Computed values

Formula, Space group, System, Method, Remark, Pair binding energy for neutral pair from neutral constituents (> 0 is attractive) [eV]
monoclinic HfO₂, P2₁/c, hafnium vacancy defect neighboring fluorine at the oxygen position, HSE06 hybrid DFT, the host may rearrange around F_O–v_Hf(0); the host may rearrange around v_Hf(0), 4.60